First-principles data

We ran r²SCAN+rVV10 on a (1 0 0) slab of HgIn4Te3 (space group No. 215) and found that its specific surface energy is 0.39 J/m².
We ran DFT-r2SCAN on an isolated Mn solute atom in ordered Co3Ge0.5Si0.5 (space group No. 123) and found that its Mn solute misfit volume ΔV is 3.6 Å^3.
We ran DFT-r2SCAN on V20Si4C7P (space group Cmm2) and found that its volume is 10.8 Å3/atom.
When Sc5Mo2 (space group No. 139) is calculated with DFT-r2SCAN (remark: the magnetic order is undecided), the largest atomic magnetic moment is 0.60 μ_B, the net magnetization is 0.00 T, the modulus of the electron spin polarization P(EF) is 0.00 % and the E(lowest non-FM order) − E(FM) is -1 meV per magnetic atom.
When Cu72Si23Bi (space group No. 187) is calculated with DFT-r2SCAN, the formation energy per atom is -0.03 eV per atom.
When Cr2P5O16 (space group No. 13) is calculated with DFT-r2SCAN, the calculated E_gap is 0.14 eV.
When NaAg7Ga8O16 (space group No. 1) is calculated with r²SCANh, the formation energy per atom is -1.45 eV per atom.
We ran DFT-r2SCAN on a (0 1 0) slab of Zr3AlO (space group No. 63) and found that its E_vac − EF is 3.43 eV.
We ran DFT-r2SCAN on Li2CoSn3O8 (space group R-3m) and found that its formation energy per atom is -1.82 eV per atom.
When a (1 3 1) slab of Zr6N5 (space group No. 12) is calculated with the study of adsorption in HSE06 (starting from r²SCAN's structures), the HSE06 adsorption energy of H is -0.59 eV, the HSE06 adsorption energy of Cl is -2.32 eV and the hydrogen adsorption energy minus chlorine adsorption energy with the HSE06 hybrid functional is 1.73 eV.
We ran DFT-r2SCAN on the (11-20) surface of Na2AgIn2 (space group R-3m) and found that its specific surface energy is 0.34 J/m².
When La16FeCu15Sb32 (space group No. 121) is calculated with r²SCAN+rVV10, the largest atomic magnetic moment is 2.98 μ_B, the net magnetization is 0.00 T, the modulus of the electron spin polarization P(EF) is 0.00 % and the E(lowest non-FM order) − E(FM) is -5 meV per magnetic atom.
When CsSmO2 (space group No. 194) is calculated with DFT-r2SCAN, the ε_STH − ε_VBM is 1.24 eV and the EST(h⁺) is 0.42 eV.
When Ba2SiSe4 (space group P21/m) (start: r²SCAN) is calculated with G0W0 from r²SCAN, the minimum direct gap from r²SCAN-based G₀W₀ is 4.01 eV and the Eg,dir − Eg (G0W0 on r2SCAN) is 0.00 eV.
We ran RPBE on a (0 0 1) slab of Tb3Co2Ge4 (space group No. 12) and found that its Ead of H using RPBE is -0.83 eV, its RPBE Ead(OH) is -1.72 eV and its ΔE(*H) − ΔE(*OH) (GGA-RPBE) is 0.89 eV.
When AgBi2S3Cl (space group No. 11) is calculated with the study of doping limits (r²SCAN+rVV10, against HSE06's band edges), the n-type Fermi-level pinning position below the conduction band edge is 0.25 eV.